Task: estimate the PBEsol result for an AlCo2Ir(110) slab in #123 (9.2 Å film).
Answer: N(E) within ~0.2 eV of EF 1.336 states/eV per atom, electron spin polarization in an energy window around EF -9.71 % and maximum site-projected spin moment 0.783 μB

Q: What does vdW-DF-cx give for the (100) surface of MgPt2Al in I4/mmm (8.2 Å film)?
A: The N(E) within ~0.2 eV of EF is 0.368 states/eV per atom.

Q: What does r2SCAN give for the (100) surface of UPtGe in Imm2 (4.3 Å film)?
A: The N(E) within ~0.2 eV of EF is 0.777 states/eV per atom, the electron spin polarization in an energy window around EF is 44.91 % and the maximum site-projected spin moment is 2.692 μB.

Task: estimate the PBEsol result for a (0001)-cut slab of Ga2Mn2Si (about 10 Å thick (on the ordered crystal's own axes), with In for the outermost Ga).
Answer: N(E) within ~0.2 eV of EF 0.737 states/eV per atom, electron spin polarization in an energy window around EF 29.26 % and maximum site-projected spin moment 1.941 μB

Task: estimate the HSEsol result for Ge6NbTi2 in #21.
Answer: N(E) within ~0.2 eV of EF 0.275 states/eV per atom

Task: estimate the r2SCAN result for a B19 NbPt(100) slab (9.2 Å film).
Answer: N(E) within ~0.2 eV of EF 0.992 states/eV per atom

Task: estimate the PBEsol result for a CrN3U2(010) slab in #71 (5.5 Å film) (remark: doubtful).
Answer: N(E) within ~0.2 eV of EF 1.165 states/eV per atom, electron spin polarization in an energy window around EF 60.80 % and maximum site-projected spin moment 2.412 μB

Task: estimate the SOGGA result for an Au8PdZn6(0001) slab in #148 (10.6 Å film) (remark: doubtful).
Answer: N(E) within ~0.2 eV of EF 0.282 states/eV per atom

Q: What does r2SCAN give for a (100)-cut slab of CV3 (about 8 Å thick, with Nb for the outermost V)?
A: The N(E) within ~0.2 eV of EF is 0.641 states/eV per atom.

Task: estimate the HSE06 result for a MgPd2Zr(110) slab in #225 (4.6 Å film).
Answer: N(E) within ~0.2 eV of EF 0.510 states/eV per atom

Task: estimate the rev-vdW-DF2 result for Pb2Pd in #140.
Answer: N(E) within ~0.2 eV of EF 0.490 states/eV per atom

Task: estimate the r2SCAN result for an AsC2GeZr4(11-20) slab in #187 (5.0 Å film).
Answer: N(E) within ~0.2 eV of EF 0.393 states/eV per atom

Q: What does r2SCAN+D3(BJ)-ATM+SOC give for the (001) surface of Pt4In in Imma (20.8 Å film)?
A: The N(E) within ~0.2 eV of EF is 0.716 states/eV per atom.

Q: What does r2SCAN+SOC give for an AuCuInY(110) slab in #216 (4.8 Å film)?
A: The N(E) within ~0.2 eV of EF is 0.463 states/eV per atom.

Task: estimate the HSE06 result for an InSnZr(001) slab in #63 (10.4 Å film) (remark: doubtful).
Answer: N(E) within ~0.2 eV of EF 0.344 states/eV per atom

Q: What does r2SCAN give for a (10-10)-cut slab of Ni2SiZr (about 10 Å thick (on the ordered crystal's own axes), with Pd for the outermost Ni)?
A: The N(E) within ~0.2 eV of EF is 0.681 states/eV per atom.